TASK on r2SCAN geometries gives F-43m 3C-SiC with 0.926% As occupancy of the Si site (4.5×10²⁰ cm⁻³) (periodic array of neutral dopants, at the undoped r2SCAN lattice, no spin-orbit coupling) (remark: not checked against measurements) a penetration of the Fermi level into the conduction band of 0.321 eV. r2SCAN + a Boltzmann size-effect model predicts that Au3Zr (Pmmn) ((010) top surface, current along [100], single crystal with fully diffuse surfaces, with the a axis shorter than b) (remark: not checked against measurements; its bulk resistivity comes from a calculation that missed its lab check) has a 295 K resistivity of a square nanowire, 5 nm × 5 nm cross-section of 71.9 micro-ohm cm, a 295 K resistivity of a square nanowire, 10 nm × 10 nm cross-section of 50.8 micro-ohm cm and a 295 K resistivity of a square nanowire, 20 nm × 20 nm cross-section of 40.9 micro-ohm cm. ωB97X-D3(BJ) predicts that gaseous MoH(CO)5 (name: pentacarbonylhydridomolybdenum) has a ZPE correction of 1.279 eV. HSE06 on r2SCAN geometries gives an In atom (bonded to 4 O; to 5 O without the defect; 2.64 Å from the defect) at an O vacancy (charge 0; the missing O was bonded to 2 In and 1 Ga; nearest metals Ga at 1.6 Å, In at 1.9 Å, In at 2.6 Å, In at 3.5 Å and In at 3.7 Å) in amorphous multicomponent oxide with In, Ga and Zn cations in a mole ratio of 3:1:1 (remark: such values missed their lab check, which had only other elements; a learned potential made the glass; it may ionize in a larger cell) a ¹¹⁵In nuclear quadrupole coupling constant (C_Q) of 412 MHz. optB88-vdW//r2SCAN+rVV10 gives the reaction MoO2Cl2 → MoOCl2* + O* at a full inhibitor layer of HCOOH (bound by HCOOH → CHO2* + ½ H2; 7.2 per nm²) on Mo(110) (clean surface) (1.54 nm² cell) (remark: not checked against measurements; from a constrained structure, not a true saddle) a transition-state energy relative to the separated reactants of -0.25 eV and an inhibitor-induced shift in transition-state energy (inhibited minus uninhibited surface, each at its best site) of 4.38 eV. transition-state theory on rev-vdW-DF2//r2SCAN+rVV10 predicts that the reaction Ta(NMe2)5 → C10H29N5Ta* + H* (by C-H scission; Ta(NMe2)5 = pentakis(dimethylamido)tantalum) at a full inhibitor layer of acetylacetone (enol) (bound by Hacac → C5H7O2* + ½ H2; 2.5 per nm²), less one molecule per cell, on Ru(0001) (clean surface) (1.57 nm² cell, gas at 10 Pa) (remark: not checked against measurements; a product has no bond to the surface, and might desorb; assumes that the H is carried off; with estimated vibrations) has a log10 of the site-normalised net rate (s⁻¹) at 150 °C, parallel reactions not considered of -3.4, a log10 of the site-normalised net rate (s⁻¹) at 250 °C, parallel reactions not considered of -4.0 and a log10 of the site-normalised net rate (s⁻¹) at 350 °C, parallel reactions not considered of -4.3. r2SCAN with HSE06 band edges predicts that interstitial Au in zinc-blende GeSi (F-43m) (remark: a lower state may be missing; unreliable, as a larger cell changes the relaxation energy greatly) has an average phonon energy for hole capture in charge state 0 of 18 meV. RPBE//rev-vdW-DF2 gives the reaction HI* → H* + I* on Al/Rh-terminated RhAl(110) (remark: not checked against measurements) a reaction energy at infinite separation of the adsorbed species of -1.73 eV. HSE06 on r2SCAN+rVV10 geometries gives a free-standing (100) film of 8 cation layers cut from non-polar orthorhombic (Pbcn) HfO2 (indexed on a 4.9 × 5.7 × 5.2 Å cell, bare) (remark: this method missed its lab check; the k-mesh can miss a band edge) an ionization energy from the bulk VBM averaged over both surfaces of 8.88 eV. TASK gives a Ga dangling bond (backed by three N) with added H near the interface of SiO2 on the polar faces of Al0.25Ga0.75N (0.5 Å into the Al0.25Ga0.75N from interface 1, the metal face, (0001), of Al0.25Ga0.75N against SiO2) (remark: one site in one model; a metastable level in HSE06; a lower structure may be missing; the passivant doesn't stay bonded at the defect; the defect moves or rebonds away from this site; a nearby site is lower; a lower state of another sort isn't counted; the same calculation in HSE06 missed its lab check) an Et − Ev (+2/+1), Al0.25Ga0.75N of 2.75 eV. LAK on r2SCAN geometries gives an O atom (bonded to 1 Ga and 3 Zn; 3.00 Å from the defect) at an O vacancy (charge 0; the missing O was bonded to 1 In, 1 Ga and 1 Zn; nearest metals Ga at 1.5 Å, Zn at 1.7 Å, In at 2.1 Å, Ga at 2.8 Å and Ga at 3.3 Å) in reduced-density amorphous InGaZnO4 (ρ = 5.53 g cm⁻³) (remark: such values missed their lab check; a learned potential made the glass) a ¹⁷O NMR quadrupolar coupling parameter C_Q of -2.08 MHz. HSE06 on r2SCAN geometries gives an In atom (bonded to 5 O and 1 H; to 6 O without the defect; 2.10 Å from the defect) at an O vacancy holding one H (charge +1; as H on metal; the missing O was bonded to 2 In, 1 Ga and 1 Zn; nearest metals Zn at 1.8 Å, In at 2.0 Å, In at 2.1 Å, Ga at 2.8 Å and Ga at 3.5 Å) in amorphous multicomponent oxide with In, Ga and Zn cations in a mole ratio of 3:1:2 (remark: such values missed their lab check, which had only other elements; a learned potential made the glass) a ¹¹⁵In nuclear quadrupole coupling constant (C_Q) of -212 MHz. ωB97X-D3(BJ) predicts that the gas-phase protolysis Ni(CH2CHCH2)Cp + HI → Ni(CH2CHCH2)I + CpH has a Δ‡S at 298 K and 1 bar (singlet PES, referenced to separated reactants) of -150.5 J/(mol K) and a zero-point energy correction to the activation enthalpy from separated reactants (singlet pathway) of 1.5 kJ mol⁻¹. HSE06 (partly with r2SCAN force constants) + T-matrix and Boltzmann transport gives Pd on C's site in C (Fd-3m) (charge +1, 1 unpaired electron, no free-carrier scattering, 1e20 defects/cm³) (remark: the same calculation in r2SCAN missed its lab check on dopants that give free carriers; leaves out scattering by the defect's spin or reorientation; rough, as its spin state depends on the k-points) a relative reduction in κph (300 K) of 83 % and an increase in inverse thermal conductivity at 300 K of 1.9 m K/kW. optB88-vdW//rev-vdW-DF2 gives the (101) surface of tungsten disilicide (I4/mmm) (outer planes as cut: Si/W/Si/Si at depths of 0.0/1.0/2.0/3.0 Å, axes: 3.2 × 3.2 × 7.9 Å) (remark: not checked against measurements) a surface formation energy of 2.10 J m⁻². r2SCAN+rVV10 predicts that a polar o-phase (Pca21) Hf0.5Zr0.5O2 (010) film with 6 layers of metal ions and vacuum on both sides (polar axis c, Hf and Zr in alternate planes, with 1 × (O replaced by 2 Cl) on each face per 27 Å² cell) (remark: not checked against measurements) has an average cation Bader charge in cation layer 1 from the surface (averaged over both surfaces) of 2.57 e, an average cation Bader charge in cation layer 2 from the surface (averaged over both surfaces) of 2.67 e and an average cation Bader charge in cation layer 3 from the surface (averaged over both surfaces) of 2.67 e.